Simulation summary

1. Ca5Bi6O8Cl12 (No. 71): HSE06 computed bandgap 4.2 eV
2. Sc4RhAl3 (No. 229), spin-orbit: if heavy: isotropic Eliashberg theory in r²SCAN superconducting Tc within the isotropic approximation to Eliashberg theory 0.0 K